DFT results

[r2SCAN meta-GGA] LaMoN3 (space group P21/m), -1% biaxial strain in the (001) plane: average electron effective mass = 0.91 m_e
[GGA-PBEsol] Na3CrH6 (space group C2/m), (001) biaxial strain, ε_∥ = -1.5%, ε_⊥ = 0: average electron effective mass = 0.86 m_e
[r2SCAN meta-GGA] Pb3CdSe2Te2 (space group R-3m), +0.75% biaxial strain in the (11-20) plane: average electron effective mass = 0.17 m_e
[HSE06+D3] tellurium trioxide (space group Ama2): average electron effective mass = 0.53 m_e
[GGA-PBEsol] Al4ZrHfO10 (space group Amm2) (remark: doubtful): average electron effective mass = 4.20 m_e
[TASK] urea (CH4N2O) (space group P-42_1m): average electron effective mass = 2.83 m_e
[r2SCAN+rVV10] tungsten oxytetrabromide (space group I4): average electron effective mass = 0.94 m_e
[r2SCAN meta-GGA] LiGeP (space group P6_3mc): average electron effective mass = 0.32 m_e
[r2SCAN meta-GGA] Zn3Pb2S4Se (space group I-4m2) (remark: doubtful: the gap is so narrow that the bands may be inverted): average electron effective mass = 1.21 m_e
[GGA-PBEsol] ZnCdSn4O6 (space group Pm), under an applied pressure of 5 GPa: average electron effective mass = 0.45 m_e
[GGA-PBEsol] Ba2LaSbO6 (space group R-3): average electron effective mass = 0.64 m_e
[DFT-LDA] Mg2TaN3 (space group C2/c), uniaxial strain ε = -1.5% along [010]: average electron effective mass = 0.57 m_e
[DFT-LDA] rutile tin dioxide: average electron effective mass = 0.19 m_e [measured: electron mass 0.3 m_e (density-of-states)]
[GGA-PBEsol] half-Heusler TiNiGe (space group F-43m): average electron effective mass = 0.88 m_e
[r2SCAN+rVV10] Li2ThBi2 (space group P-3m1), under an applied pressure of 2 GPa: average electron effective mass = 0.38 m_e
[vdW-DF2] chalcopyrite-type zinc germanium phosphide: average electron effective mass = 0.04 m_e
[GGA-PBEsol] BaSc2HfO6 (space group P4/mmm), constrained to the BaAl2HfO6 lattice: average electron effective mass = 0.47 m_e
[r2SCAN+rVV10] C14H14NiO16 (space group P-1): average electron effective mass = 2.42 m_e
[SOGGA] LaCdPS (space group R-3m), +5.4% shear strain between [0001] and [1-100]: average electron effective mass = 0.22 m_e
[LAK] Sn2ZnO3 (space group P2_1/m): average electron effective mass = 1.14 m_e
[rVV10] C2H6Hg (space group P2_1/c), constrained to the C2H6Zn lattice: average electron effective mass = 0.92 m_e
[r2SCAN+D3(BJ)+SOC] C10H6Te2 (space group P-1): average electron effective mass = 1.89 m_e
[GGA-PBEsol] YAlCO (space group P6_3mc): average electron effective mass = 0.47 m_e
[GGA-PBEsol] YAgTe2 (space group C2/m): average electron effective mass = 0.57 m_e
[r2SCAN meta-GGA] chalcopyrite zinc silicon phosphide, biaxial ε_∥ = +1.6%, (001) plane: average electron effective mass = 0.37 m_e [measured: unstrained ZnSiP2 (I-42d): electron mass 0.11 m_e (300 K, Hall effect)]
[rVV10] acetonitrile (space group Cmc2_1), under an applied pressure of 3 GPa: average electron effective mass = 1.01 m_e
[GGA-PBEsol] Ba4YBiO8 (space group Cmmm): average electron effective mass = 0.53 m_e
[TASK] Zr3Pt4As4 (space group I-42m): average electron effective mass = 0.19 m_e
[GGA-PBEsol] CsYHgSe3 (space group Cmcm), uniaxial strain ε = +1.5% along [010]: average electron effective mass = 0.21 m_e
[GGA-PBEsol] A-type yttrium oxide, -3% uniaxial deformation along [11-20], cell otherwise fixed: average electron effective mass = 0.77 m_e
[HSE06 hybrid DFT] NaLiScSbS4 (space group P2/m): average electron effective mass = 0.49 m_e
[PBEsol+U] cesium manganese bromide (space group P6_3/mmc) (remark: not the ground state): average electron effective mass = 1.36 m_e